Calculated properties

[PBE+D3(BJ)] AgInI4 (P-3m1, trigonal): theoretical E_gap = 0.00 eV
[DFT-PBEsol] IrPt2NiSi4 (Pm), -0.5% biaxial strain in the (010) plane: theoretical E_gap = 0.00 eV